Simulation summary

formula, system, method, remark, result
a-InGaZnO (In:Ga:Zn = 10:1:1), "In atom (bonded to 5 O; 3.53 Å from the defect) at an O vacancy (charge 0; the missing O was bonded to 3 In; nearest metals In at 1.5 Å, In at 1.9 Å, In at 2.6 Å, In at 3.0 Å and In at 3.5 Å)", LAK on r2SCAN geometries, "such values missed their lab check, which had only other elements; a learned potential made the glass", ¹¹⁵In NQCC (C_Q) -267 MHz
bare Cu(111), "reaction Si(nPr)Cl3 → SiC3H7Cl2* + Cl* (Si(nPr)Cl3 = trichloro(propyl)silane), 0.88 nm² cell", rev-vdW-DF2//r2SCAN+rVV10, not checked against measurements, reaction energy from the separated reactants to the adsorbed products -0.98 eV